{"formula": "VCo3Ga2", "sg": "P4/mmm, #123", "xc": "r2SCAN", "density of states within about 0.2 eV of the Fermi level [states/eV per atom]": 0.643}
{"formula": "V3W6Cr2 (110) surface", "sg": "C2/m, #12", "case": "d_slab = 12.7 Å", "xc": "N12", "density of states within about 0.2 eV of the Fermi level [states/eV per atom]": 0.724}
{"formula": "Fe3Pt2Pd", "sg": "P4/mmm", "case": "(101) surface, 10.4 Å film", "xc": "r2SCAN", "density of states within about 0.2 eV of the Fermi level [states/eV per atom]": 0.666, "spin polarisation near the Fermi level [%]": -50.72, "largest spin moment on one atom [μB]": 3.257}
{"formula": "Ca3YHf2As6 (010) surface", "sg": "C2/m, #12", "case": "d_slab = 11.9 Å", "xc": "PBEsol", "density of states within about 0.2 eV of the Fermi level [states/eV per atom]": 0.358}